DFT results

Formula; Case; Functional; Total magnetic moment per atom [μ_B/atom]
TiSi; (100)-oriented film, ~7 Å thick, outermost Ti replaced by V; GGA-PBEsol; 0.04
CoCu4; (100)-oriented film, film thickness ~7 Å, {211}-oriented with respect to the parent cubic axes, Ag in place of the outermost Cu; GGA-PBEsol; 0.32